DFT results

Within HSE06, CaRuCuSi2 (F222) (F222 order) (remark: doubtful: it includes the strain energy of another functional's geometry) is found to have a ΔE vs. I4̄m2 order of -47.15 meV/atom.
SrMnNiGe2 (F222) (F222 order) was studied in HSE06 (remark: doubtful: it includes the strain energy of another functional's geometry), where its ΔE vs. I4̄m2 order equals -16.94 meV/atom.